Computed values

With r2SCAN, we obtain for antifluorite Rb$_{2}$Se (P = 0.5 GPa) a CBM effective mass of 0.33 m₀.
With PBEsol, we obtain for trigonal BeZnS$_{2}$ [P3m1] a CBM effective mass of 0.46 m₀.
With LDA, we obtain for tetragonal SrAgTeF [P4/nmm] (keeping the BaAgTeF lattice) a CBM effective mass of 0.17 m₀.
With rSCAN, we obtain for cubic perovskite cesium cadmium fluoride [Pm3̄m] (+1% biaxial strain parallel to (001)) a CBM effective mass of 0.42 m₀.
With revPBE+D3(BJ), we obtain for Mg2SiO4 [Fd-3m] a CBM effective mass of 0.40 m₀.
With PBE, we obtain for trigonal ordered Sc$_{0.5}$Al$_{0.5}$N [P3m1] (-4.5% isotropic strain within the (0001) plane) (remark: doubtful) a CBM effective mass of 0.89 m₀.
Calculations on antifluorite Na$_{2}$O with LDA yield a CBM effective mass of 0.33 m₀.
Calculations on zincblende BP [F$\bar{4}$3m] (P = 4 GPa) with TPSS yield a CBM effective mass of 0.30 m₀. As measured, BP (zincblende, F-43m) at ambient pressure has an electron mass of 0.67 m_e (300 K).
Calculations on tetragonal ordered CdS$_{0.5}$Se$_{0.5}$ [P$\bar{4}$m2] (+2% strain along [001], no Poisson relaxation) with PBEsol yield a CBM effective mass of 0.07 m₀.
With LDA, we obtain for wurtzite AlN [P63mc] (+2% biaxial strain in the (0001) plane) a CBM effective mass of 0.32 m₀.
Calculations on wurtzite BeO [P63mc] with TASK yield a CBM effective mass of 0.57 m₀.
With PBEsol+SOC, we obtain for antifluorite Na$_{2}$Se (P = 1 GPa) a CBM effective mass of 0.23 m₀.
With vdW-DF-cx, we obtain for tetragonal ordered Ga$_{0.5}$Al$_{0.5}$Sb [I$\bar{4}$2d] a CBM effective mass of 0.05 m₀.
With PBEsol, we obtain for B1 CaO (+0.8% [111] uniaxial strain) a CBM effective mass of 0.55 m₀. Experiment gives unstrained CaO (phase not stated) an electron mass of 0.5 m_e (700 K, Hall mobility).
With LDA, we obtain for zincblende CdS (P = 2 GPa) a CBM effective mass of 0.10 m₀. As measured, CdS (wurtzite, P63mc) at ambient pressure has an electron mass of 0.21 m_e (300 K).
With PBE+rVV10L, we obtain for rutile SnO$_{2}$ (-2.4% equibiaxial strain in (001), other strain components zero) a CBM effective mass of 0.20 m₀. Experimentally, unstrained SnO2 (P42/mnm) has an electron mass of 0.3 m_e (density-of-states).
With PBEsol+D3, we obtain for β-cristobalite SiO2 [I-42d] (remark: doubtful: it relaxed to a cell whose proportions differ from the given one's by over 8%) a CBM effective mass of 0.82 m₀. Experiment gives SiO2 (amorphous) an electron mass of 0.5 m_e (film, tunnelling effective mass, thermally grown thin oxide, Fowler-Nordheim tunnelling).
Calculations on zinc-blende ZnS [F-43m] with GLLB-SC yield a CBM effective mass of 0.20 m₀. As measured, it has an electron mass of 0.34 m_e (zincblende, average mass at zone centre).
Calculations on fluorite-type BaCl$_{2}$ with LDA yield a CBM effective mass of 0.84 m₀.
With SCAN, we obtain for rocksalt NaBr (-1.5% isotropic strain within the (110) plane) a CBM effective mass of 0.33 m₀.
Calculations on cubic Na$_{3}$AgBr$_{4}$ [Pm$\bar{3}$m] with AM05 yield a CBM effective mass of 0.26 m₀.
With r2SCAN+D3(BJ), we obtain for CsCl-type CsBr (P = 8 GPa) a CBM effective mass of 0.45 m₀.
Calculations on alpha-CaF$_{2}$ with r2SCAN yield a CBM effective mass of 0.56 m₀.
With PBE, we obtain for sphalerite-type CdTe (P = 4 GPa) a CBM effective mass of 0.07 m₀. When CdTe (zincblende, F-43m) at ambient pressure is measured, the electron mass is 0.096 m_e (298 K).